DFT results

Crystal	Space group	Theory	Result
ZnTi5Sb2	I4/mcm	r2SCAN	surface energy of the most stable facet and termination 1.35 J/m²
Sc3AsS	Pnma	r2SCAN	surface energy of the most stable facet and termination 0.94 J/m²; work function of the most stable termination of the lowest-energy surface 3.52 eV
Rh7Fe	Fm-3m	r2SCAN	surface energy of the most stable facet and termination 2.08 J/m²; work function of the most stable termination of the lowest-energy surface 5.10 eV
Zr6Ti12O	R-3m	r2SCAN	surface energy of the most stable facet and termination 1.93 J/m²; work function of the most stable termination of the lowest-energy surface 3.84 eV
InTa2Se4	Imm2	r2SCAN+rVV10	surface energy of the most stable facet and termination 0.19 J/m²
GaPt3Sc4	R-3m	r2SCAN	surface energy of the most stable facet and termination 1.18 J/m²; work function of the most stable termination of the lowest-energy surface 2.53 eV
chalcopyrite zinc tin diarsenide	I-42d	r2SCAN+rVV10	surface energy of the most stable facet and termination 0.80 J/m²
La3Sb2S	Fddd	rev-vdW-DF2	surface energy of the most stable facet and termination 0.65 J/m²